GLLB-SC predicts that Tl3AsSe3 (R3m) has a calculated smallest direct gap of 1.922 eV. In the lab, it shows a band gap of 1.3 eV.
GW (G₀W₀@HSE06) gives NaAgF2 (No. 11) (+2% axial strain along [100] at fixed cross-section) a calculated smallest direct gap of 4.669 eV.
GAM gives KPN2 (Fd-3m) a calculated smallest direct gap of 2.622 eV.
DFT-HSE06 predicts that KInS2 (No. 160) (with the lattice vectors of TlInS2) has a calculated smallest direct gap of 2.979 eV.
DFT-HSE06 predicts that 2H-SnS2 (No. 164) has a calculated smallest direct gap of 2.763 eV. Measurements on it find a smallest direct gap of 2.88 eV (CdI2 type, single crystal, forbidden direct transitions, optical absorption).
DFT-HSE06 predicts that CaYNO (No. 123) has a calculated smallest direct gap of 1.759 eV.
DFT-r2SCAN predicts that Ba2SrWO6 (No. 12) has a calculated smallest direct gap of 3.457 eV.
HLE17 gives Cs2ZrBr5I (No. 107) ((100) in-plane biaxial strain of -0.8%) a calculated smallest direct gap of 2.433 eV.
DFT-HSE06 gives LaInCu2O4 (No. 164) (with the lattice vectors of LaYCu2O4) a calculated smallest direct gap of 2.079 eV.
DFT-HSE06 gives Sr2LiO2Br (No. 166) a calculated smallest direct gap of 4.705 eV.
B1WC gives Ba2AuP (No. 225) a calculated smallest direct gap of 1.450 eV.
r2SCAN50 gives Al2CO (No. 166) a calculated smallest direct gap of 4.548 eV.
DFT-r2SCAN predicts that Zn4InGaO7 (No. 194) ((11-20) in-plane biaxial strain of -3.6%, no out-of-plane cell relaxation) has a calculated smallest direct gap of 1.693 eV.
DFT-r2SCAN predicts that Mg3In2O6 (No. 160) has a calculated smallest direct gap of 2.172 eV.
HISS+SOC predicts that K2LiNbO4 (No. 82) has a calculated smallest direct gap of 6.925 eV.
DFT-HSE06 gives BeZnSe2 (No. 33) a calculated smallest direct gap of 3.669 eV.
DFT-HSE06 predicts that Cu2CdSiTe4 (No. 121) (with the lattice vectors of Cu2ZnSiTe4) has a calculated smallest direct gap of 1.485 eV.
DD-r2SCANH predicts that In2O3 (No. 148) ([11-20]–[1-100] shear strain: +1.5%) has a calculated smallest direct gap of 3.701 eV. In experiments on unstrained In2O3 (cubic, Ia-3), the band gap is 2.8 eV.
evGW0@r2SCAN predicts that AgGaSe2 (No. 115) has a calculated smallest direct gap of 0.890 eV. As measured, AgGaSe2 (chalcopyrite, I-42d) has a band gap of 1.8 eV (298 K).
GW (G₀W₀@r2SCAN) gives Ga2AlPAs2 (No. 156) ((0001) in-plane biaxial strain of +0.75%) a calculated smallest direct gap of 2.131 eV.
HISS gives ordered Si0.5Ge0.5 (No. 8) a calculated smallest direct gap of 1.831 eV.
mBJ predicts that AgGeP (No. 160) (with the lattice vectors of AgSiP) has a calculated smallest direct gap of 1.489 eV.
PBEsol0 gives Hg2ZnSeTe2 (Imm2) (at 1.5 GPa) a calculated smallest direct gap of 0.929 eV.
WC gives Na3TeO3F3 (No. 146) a calculated smallest direct gap of 2.836 eV.